Simulation summary

Within optB88-vdW//rev-vdW-DF2, NH2 adsorbed on Ru(0001) precovered with 0.6 cymene per nm² (1.59 nm² cell, cymene: p-cymene) (remark: the same calculation in rev-vdW-DF2 missed its lab check on clean surfaces) is found to have a formation energy relative to NH₃(g) and H₂(g) of -0.68 eV. N on O's site in amorphous InGaZnO4 (at an O site originally bonded to In at 2.05 Å, In at 2.06 Å, In at 2.12 Å, Fermi level at the conduction band minimum, against ½N2 and ½O2) was studied in DD-PBE0 (remark: a learned potential made the glass; not checked against measurements, and a related check on crystals missed; one site in one model), where its E_form, charge state -1 equals 3.66 eV. Within rev-vdW-DF2, NH₂* on C₆H₆-precovered Mo(110), 1.7 C₆H₆ nm⁻² (A = 1.75 nm²) (remark: this method missed its lab check on clean surfaces) is found to have a formation energy relative to NH₃(g) and H₂(g) of -1.16 eV. Within optB88-vdW//rev-vdW-DF2, SiH₃SiH adsorbed on Si-terminated t-MoSi₂(112) (remark: the same calculation in rev-vdW-DF2 missed its lab check) is found to have a formation energy relative to SiH₄(g) and H₂(g) of -0.72 eV.